We ran DFT-PBEsol on tetragonal NbZrN (P4/nmm, tetragonal) and found that its average DOS within approximately ±0.2 eV of the Fermi level is 0.687 states/eV per atom, its G_H is 74.34 GPa, its VRH Young's modulus is 198.5 GPa, its c11 is 326.8 GPa, its c12 is 166.2 GPa and its c13 is 135.8 GPa.

We ran DFT-r2SCAN on tetragonal VTa2NbC4 (P4/mmm, tetragonal) and found that its average DOS within approximately ±0.2 eV of the Fermi level is 0.428 states/eV per atom.

When tetragonal Ag2CuAsTe4 (I-4, tetragonal) (+2% (110) biaxial strain) is calculated with DFT (LDA), the average DOS within approximately ±0.2 eV of the Fermi level is 0.412 states/eV per atom, the E_strained − E_unstrained is 5.504 meV per atom and the average in-plane normal stress (+ tensile, − compressive) is 1.390 GPa.

When tetragonal MgSc2Ru (P4/mmm, tetragonal) is calculated with DFT-HSE06, the average DOS within approximately ±0.2 eV of the Fermi level is 0.285 states/eV per atom and the average electron speed at the Fermi level is 5.057 10⁵ m/s.